Formula; Symmetry; Method; Result
Sr2PdZnGa2; Ibam; r²SCAN; "interband part of Im ε(ω) at a photon energy of 0.5 eV 78; interband part of Im ε(ω) at a photon energy of 0.75 eV 34; interband part of Im ε(ω) at a photon energy of 1 eV 21; interband part of Im ε(ω) at a photon energy of 1.25 eV 15; interband part of Im ε(ω) at a photon energy of 1.5 eV 20; interband part of Im ε(ω) at a photon energy of 2 eV 16"
Ni2RhInB; No. 123; r²SCAN; "interband part of Im ε(ω) at a photon energy of 3 eV 6.9; interband part of Im ε(ω) at a photon energy of 5 eV 8.0"
SrAgZn2Al; Imm2; r²SCAN; "interband part of Im ε(ω) at a photon energy of 0.5 eV 44; interband part of Im ε(ω) at a photon energy of 0.75 eV 21; interband part of Im ε(ω) at a photon energy of 1 eV 33; interband part of Im ε(ω) at a photon energy of 1.25 eV 34; interband part of Im ε(ω) at a photon energy of 1.5 eV 29; interband part of Im ε(ω) at a photon energy of 2 eV 16"
Tl2Ag2F7; Cmmm; r²SCAN; "interband part of Im ε(ω) at a photon energy of 3 eV 0.58; interband part of Im ε(ω) at a photon energy of 5 eV 1.3"